crystal & symmetry & theory & density of states within about 0.2 eV of the Fermi level [states/eV per atom] \\
\hline
NbPt & Amm2, no. 38 & SCAN+rVV10 & 0.819 \\